Simulation summary

Compound & System & Theory & Remark & Result \\
\hline
SiH2(NEt2)2 adsorbed on amorphous SiO2 with 4.1 OH per nm² & intact molecule, surface coverage 0.69 nm^-2 & ωB97M-V//r²SCAN+rVV10 & the same calculation in r2SCAN+rVV10 missed its lab check; one small patch, and a learned potential made the glass; the surface is metastable, as it has a lower form & adsorption energy (negative if bound) -1.21 eV \\
TaCl$_5$ on H-covered Ru(0001) (θ_H = 1 ML, fcc hollows) & intact molecule, surface coverage 0.99 nm^-2 & r²SCAN+rVV10 & not checked against measurements & adsorption energy (negative if bound) -0.59 eV \\
acetic acid adsorbed on chlorinated monoclinic HfO2(-111), with 2.3 terminal Cl and 6.9 bridging Cl per nm² & coverage 0.76 per nm², intact & HSE06-D3//r²SCAN+rVV10 & not checked against measurements & adsorption energy (negative if bound) -0.65 eV \\
AlMe3 adsorbed on Si(111), with one OH on each top Si atom & intact molecule, surface coverage 0.87 nm^-2 & ωB97M-V//r²SCAN+rVV10 & not checked against measurements; an idealized termination; counts from the monomer, though the vapour can be largely dimers & adsorption energy (negative if bound) -1.12 eV \\
N$_2$H$_4$ adsorbed on the Mo(321) surface & - & optB88-vdW//rev-vdW-DF2 & the same calculation in rev-vdW-DF2 missed its lab check & adsorption energy (negative if bound) -1.85 eV; formation energy (against NH3(g) and H2(g)) 0.03 eV \\
GaCl3 adsorbed on fluorinated α-Al2O3(0001), with 15.3 bridging F per nm² & coverage 0.73 per nm², intact & ωB97M-V//r²SCAN+rVV10 & not checked against measurements; counts from the monomer, though the vapour can be largely dimers & adsorption energy (negative if bound) -0.42 eV \\